Computed values

| Formula | Space group | System | Theory | Remark | Result |
|---|---|---|---|---|---|
| bare Si(100) slab with p(2×2) dimer buckling | - | C atom (bonded to O and W; C-O 1.14 Å, C-W 2.06 Å; one of 3 alike) of intact adsorbed W(CO)6, coverage = 0.85/nm2 | PBEsol ΔSCF on r2SCAN+rVV10 geometries | its lab check passed, but had no case like this; at best metastable, as a reacted form is lower; less sure, as electrons probably drifted into a level that the hole pulls down | C 1s core-level binding energy (CLBE, from the surface's pre-adsorption vacuum level, aligned to one measured peak) 292.03 eV |
| α-cristobalite SiO₂(101) with a single-silanol surface concentration of 4.9 × 10¹⁴ cm⁻² | - | reaction O-SiH2(NEt2)* + H → O-SiH2(NEtCHMe)* + H2 (hydrogen abstraction by a radical; following O-H* + SiH2(NEt2)2 → O-SiH2(NEt2)* + HNEt2; the grafted Si is bonded to one O of the surface), slab area 1.63 nm² per cell | transition-state theory on HSE06-D3(BJ)//r2SCAN+rVV10 with a CCSD(T) cluster correction | not checked against measurements | log10 of the gas-surface reaction rate per available site (s⁻¹) at a reactant partial pressure of 1 Torr and 100 °C 2.1; log10 of the gas-surface reaction rate per available site (s⁻¹) at a reactant partial pressure of 1 Torr and 200 °C 2.8; log10 of the gas-surface reaction rate per available site (s⁻¹) at a reactant partial pressure of 1 Torr and 300 °C 3.2; log10 of the gas-surface reaction rate per available site (s⁻¹) at a reactant partial pressure of 1 Torr and 400 °C 3.5 |
| low-density a-InGaZnO₄ model with ρ = 5.24 g·cm⁻³ | - | O atom (bonded to 2 In, 1 Ga and 1 Zn at 1.91 to 2.25 Å), quenched structure 6, no defects | HSE06 on r2SCAN geometries | such values missed their lab check; a learned potential made the glass | C_Q(¹⁷O) 2.58 MHz |
| monoclinic HfO₂ | P2₁/c | hydrogen–fluorine defect pair (Hᵢ–Fᵢ), charge +1, C1 symmetry, local vibrational mode: the highest of 3, mainly a stretch of O-H | r2SCAN | - | fractional contribution of the defect's hydrogen atom to the kinetic energy of the mode 0.94; fraction of the mode's kinetic energy on one O atom 0.97 Å from the defect H atom 0.06 |